Simulation summary

When Mn₃Fe₉C₄ (P1, triclinic) is calculated with r2SCAN meta-GGA, the product of resistivity and electron mean free path along the least favourable axis is 25.8 ×10⁻¹⁶ Ω m² and the transport spin polarization Pt is 57 %.